{"formula": "Ce2CuPtIn", "sg": "Pmc21", "xc": "DFT (PBEsol)", "energy of mixing from Ce2Pt2In and Ce2Cu2In in the P4/mbm structure [meV/atom]": -20.24}